v2-sregTM run on B3AlNAs3 [P3m1] finished: D(E) averaged from about 0.2 eV below to about 0.2 eV above EF = 0.135 states/eV per atom
r2SCAN run on PtZn₇ [Fm3̄m, No. 225], (110) in-plane biaxial strain of +0.5% finished: D(E) averaged from about 0.2 eV below to about 0.2 eV above EF = 0.218 states/eV per atom